Simulation summary

B5P2As2Sb in R3m was studied in GGA-PBEsol, where its ΔE_f equals -0.03 eV/atom.
tetragonal ReNCl4 in I4 (at 4 GPa) was studied in r2SCAN+rVV10 (remark: without LO-TO splitting), where its ω_max(Γ) equals 1032 cm⁻¹.
Sc2InAlN4 in P2/m (+1.2% uniaxial strain along [100]) was studied in mTASK, where its calculated direct band gap equals 2.555 eV.
Within r2SCAN-L, ScTiN in P-6m2 is found to have a calculated E_gap of 0.00 eV.
Within GGA-PBEsol, tetragonal MgTaIr2 in P4/mmm is found to have a (ρλ)_avg over directions of 8.349 10⁻¹⁶ Ω m², an ab-plane ρ × λ of 9.467 10⁻¹⁶ Ω m², a bulk resistivity × MFP, c direction of 6.754 10⁻¹⁶ Ω m², a ν_VRH of 0.283, a v_L (polycrystal) of 4.285 km/s and a shear sound speed (polycrystalline) of 2.356 km/s.
Within B3PW91, tetragonal Y2O2Te in I4/mmm is found to have a calculated direct band gap of 3.567 eV.
Within r²SCAN, tetragonal Ga4NP2As in I-42m (+3.6% [110]/[001] shear strain) is found to have an E(ε) − E(0) of 6.081 meV atom⁻¹ and a shear stress τ of 2.986 GPa.
tetragonal Y5Zn in P4/mmm was studied in r²SCAN, where its lattice constant a equals 3.581 Å, its lattice parameter c equals 13.98 Å, its calculated density equals 4.723 g/cc and its mean NN distance equals 3.327 Å.
Within PET-OMAD-S (machine-learned potential), Al4PAsSb2 in Amm2 is found to have an elastic Debye temperature θ_D of 331.9 K.
Within GGA-PBEsol, hexagonal Mo4AuC2As in P-6m2 is found to have a mean density of states in a window of roughly ±0.2 eV centred on E_F of 0.620 states/eV per atom, a G_VRH of 73.68 GPa, a Hill-averaged Young's modulus of 199.9 GPa, an elastic tensor component C11 of 336.5 GPa, an elastic tensor component C12 of 133.5 GPa and an elastic tensor component C13 of 208.8 GPa.
V3WGa2C2 in P3m1 was studied in r²SCAN, where its cell volume per atom equals 12.1 A^3/atom.
Within TM, ZrNbAs in I4/mmm (+1.6% biaxial strain in the (001) plane) is found to have a cell volume per atom of 18.6 A^3/atom.
orthorhombic Rh2AuZn3 in Cmmm was studied in HSE (remark: without LO-TO splitting), where its ω_max(Γ) equals 221 cm⁻¹.
Within GGA-PBEsol, RbScS2 in P-3m1 (remark: without LO-TO splitting) is found to have an ω_max(Γ) of 329 cm⁻¹.
orthorhombic ordered Ba0.5Ca0.5Ag2Sn2 in Cmmm was studied in r2SCAN+SOC, where its ΔE_f equals -0.36 eV/atom.
Within r²SCAN, trigonal Fe2Al3 in P-3m1 (remark: not the ground state) is found to have a mean density of states in a window of roughly ±0.2 eV centred on E_F of 0.414 states/eV per atom, a spin polarization around the Fermi energy of -43.19 % and a highest spin moment of any atom of 2.322 μ_B.
Within rev-vdW-DF2, monoclinic AgAl in P2/m is found to have a mean density of states in a window of roughly ±0.2 eV centred on E_F of 0.344 states/eV per atom.
Within GW (G₀W₀@PBE), zinc-blende BP in F-43m (-2.4% biaxial strain parallel to (111)) is found to have a calculated E_gap of 1.77 eV. When unstrained BP (zinc blende, F-43m) is measured, the band gap is 2.0 eV.
Within OFR2, orthorhombic Ba2CuAgGe6 in Amm2 is found to have a ΔE_f of -0.38 eV/atom.
Within GGA-PBEsol, tetragonal Ni2PtPd in P4/mmm is found to have a cell volume per atom of 12.7 A^3/atom.
tetragonal FeRu3Al4 in P4/mmm (at the lattice parameters of FeNi3Al4) was studied in HSE, where its mean density of states in a window of roughly ±0.2 eV centred on E_F equals 0.250 states/eV per atom, its spin polarization around the Fermi energy equals 0.10 % and its highest spin moment of any atom equals 2.453 μ_B.
Within DFT-LDA, rhombohedral AuAlS2 in R-3m is found to have a cell volume per atom of 18.6 A^3/atom.
Within r²SCAN, cubic CsVF3 in Pm-3m is found to have a ΔE_f of -3.06 eV/atom.
Within GGA-PBEsol, orthorhombic ordered Cs0.5Rb0.5Na2CuS2 in Cmmm is found to have a cell volume per atom of 27.0 A^3/atom.
Within SevenNet-l3i5 (machine-learned potential), tetragonal YScTi in I4mm is found to have a cell volume per atom of 24.0 A^3/atom.
orthorhombic BeHgMgSe3 in Imm2 was studied in PET-OMat-S (machine-learned potential), where its ΔE_f equals -0.67 eV/atom.
hexagonal NaGeSb in P63mc (+2% biaxial (0001) strain at constant perpendicular cell length) was studied in PET-OMat-S (machine-learned potential), where its E(ε) − E(0) equals 5.349 meV atom⁻¹ and its direction-averaged in-plane stress σ_ip (positive for tension) equals 1.435 GPa.
Within r²SCAN, Ga5PAs3Sb in R3m (+2.25% uniaxial strain along [11-20]) is found to have a cell volume per atom of 23.7 A^3/atom.
PbTiF6 in Fm-3m was studied in HSE, where its calculated direct band gap equals 5.597 eV.
Within GGA-PBEsol, orthorhombic HfTa2NbC4 in Pmm2 (at the lattice parameters of HfTa2VC4) is found to have a calculated E_gap of 0.00 eV.
monoclinic Ti3Zn6Si2Ge in C2/m was studied in HSE, where its calculated E_gap equals 0.00 eV.
tetragonal NbCu in P4/mmm was studied in GGA-PBEsol, where its lowest optical-branch frequency at the BZ center (negative for an imaginary mode) equals 181.4 cm⁻¹, its phonon-limited basal-plane resistivity at room temperature equals 10.64 μΩ-cm, its c-axis ρ_e-ph at room temperature equals 22.52 μΩ-cm, its electron-phonon interaction constant lambda equals 0.648 and its electron mean free path λ (300 K) equals 4.886 nm.